Computed values

formula  space group  case  theory  ⁶⁹Ga nuclear quadrupole coupling eQV_zz/h [MHz]  net spin within the atom's Voronoi cell [electrons]
monoclinic Ga2O3  -  complex formed by a Ge substitutional on Ga and a N substitutional on O, charge +1, spin 1/2, on the Ga site with 4 O at a mean 1.84 Å and the O site with 3 Ga at a mean 1.87 Å, about C1 symmetry, nucleus: Ga with 5 O at 1.94 to 2.09 Å and 1 N at 2.01 Å, 2.01 Å from the atom with the most spin  r2SCAN on HSE06 geometries  15.0  -0.007
wurtzite GaN  P63mc  Mn on Ga's site next to interstitial N, charge -1, spin 2, about Cs symmetry, nucleus: Ga with 4 N at 1.92 to 1.96 Å, 3.07 Å from the atom with the most spin, mean of 2 alike  r2SCAN on HSE06 geometries  -10.2  0.007